First-principles data

Crystal  Symmetry  Theory  Result
orthorhombic strontium bismuth tantalum oxide  Cmc21  Boltzmann equation in r²SCAN  share of the lattice thermal conductivity that is tunnelling between modes at 300 K by the Boltzmann equation in r2SCAN 44.00 %; ratio of the best direction's lattice thermal conductivity to the worst's at 300 K by the Boltzmann equation in r2SCAN 2.42; lattice thermal conductivity in its worst direction at 300 K by the Boltzmann equation in r2SCAN 0.86 W/(m K); mean width of the phonons, as a share of their frequency, at 300 K by the Boltzmann equation in r2SCAN 5.30 %; mean lattice thermal conductivity in r2SCAN at 300 K 1.67 W/(m K)
TmCuO2  R-3m  Boltzmann equation in r²SCAN  share of the lattice thermal conductivity that is tunnelling between modes at 300 K by the Boltzmann equation in r2SCAN 0.47 %; ratio of the best direction's lattice thermal conductivity to the worst's at 300 K by the Boltzmann equation in r2SCAN 1.18; lattice thermal conductivity in its worst direction at 300 K by the Boltzmann equation in r2SCAN 20.58 W/(m K); mean width of the phonons, as a share of their frequency, at 300 K by the Boltzmann equation in r2SCAN 1.43 %; mean lattice thermal conductivity in r2SCAN at 300 K 21.8 W/(m K)
CdSeO4 (cadmium selenate)  Pmn21  HSE  calculated least direct gap 4.41 eV; calculated band gap with spin-orbit coupling 4.23 eV
RuYCaSrO6  Pc  r²SCAN  free path beyond which half of the heat is carried at 300 K by the Boltzmann equation in r2SCAN 30.3 nm; share of the heat-carrying phonons' scattering that is by four-phonon collisions at 300 K by the Boltzmann equation in r2SCAN 11.6 %
CsIn5S8  C2/m  r²SCAN+rVV10  magnetic moment 0.00 μB per atom
PdBaSi3  I4mm  GGA-PBEsol  formation energy -0.59 eV per atom
SnMg2GeAs4  I-4  HSE  calculated least direct gap 1.44 eV
Ni4Zr3As4  Pm  r²SCAN, with independent particles  film's extinction coefficient k at 248 nm 2.16; film's refractive index n at 248 nm 2.33